Simulation summary

Calculations on Li2GeTe3 in Cc with AK13 yield a hole mass (harmonic mean over directions) of 1.333 m_e. Calculations on MoW3S8 in Imm2 (-1% uniaxial strain along [100]) with GFN1-xTB (tight binding) yield a hole mass (harmonic mean over directions) of 1.006 m_e. With vdW-DF3-opt1, we obtain for ordered Cs0.5Rb0.5CaSb in P4mm (with the lattice vectors of CsRbCa2Bi2) (remark: doubtful) a hole mass (harmonic mean over directions) of 2.767 m_e. Calculations on Mg2In2O5 in P6_3/mmc with DFT (r2SCAN) (remark: doubtful) yield a hole mass (harmonic mean over directions) of 3.468 m_e. Calculations on C2N2Te3 in Pnma with MS-PBEl (remark: doubtful) yield a hole mass (harmonic mean over directions) of 0.859 m_e. Calculations on PbV2O6 in P-31m with DFT (r2SCAN) yield a hole mass (harmonic mean over directions) of 0.596 m_e. Calculations on BaPd2S4 in P21/m (+1.6% biaxial strain in the (001) plane, other dimensions held) with DFT (PBEsol) yield a hole mass (harmonic mean over directions) of 1.219 m_e, an energy relative to the unstrained cell of 4.127 meV/atom and a mean in-plane stress, positive in tension of 1.980 GPa. Calculations on ZrS2 in P6_3mc ((0001) plane strained biaxially by -1%) with r2SCAN+D3(BJ) yield a hole mass (harmonic mean over directions) of 0.802 m_e, an energy relative to the unstrained cell of 2.531 meV/atom and a mean in-plane stress, positive in tension of -1.718 GPa. Calculations on Cs2NaNF6 in Fm-3m (under an applied pressure of 3 GPa) with DFT (r2SCAN) (remark: doubtful) yield a hole mass (harmonic mean over directions) of 6.902 m_e. Calculations on Cs4SnO4 in C2/m with N12 (remark: doubtful) yield a hole mass (harmonic mean over directions) of 3.523 m_e. With DFT (LDA), we obtain for CaInAlSe4 in I-4 ((100) plane strained biaxially by +2%) (remark: doubtful) a hole mass (harmonic mean over directions) of 0.542 m_e. Calculations on Ag2MgSiO4 in I-4 with DFT (r2SCAN) (remark: doubtful) yield a hole mass (harmonic mean over directions) of 2.391 m_e. Calculations on AgPbSeF in P4/nmm with DFT (PBEsol) yield a hole mass (harmonic mean over directions) of 0.510 m_e, a shear modulus (Hill average) of 24.61 GPa, a Young's modulus (Hill average) of 65.75 GPa, an elastic constant C11 of 105.8 GPa and an elastic constant C12 of 56.18 GPa. With r2SCAN+D3(BJ), we obtain for C3H12AlN in R3m (at 3 GPa) (remark: doubtful) a hole mass (harmonic mean over directions) of 2.254 m_e. Calculations on ordered NaTaSe1.5S0.5 in P3m1 with DFT (PBEsol) yield a hole mass (harmonic mean over directions) of 0.698 m_e, a shear modulus (Hill average) of 46.88 GPa, a Young's modulus (Hill average) of 116.1 GPa, an elastic constant C11 of 155.6 GPa and an elastic constant C12 of 41.90 GPa. Calculations on Li2RaGeSe4 in I-42m (-0.8% uniaxial strain along [100]) with DFT (PBEsol) yield a hole mass (harmonic mean over directions) of 0.758 m_e, an energy relative to the unstrained cell of 0.242 meV/atom and a uniaxial stress, positive in tension of -0.354 GPa.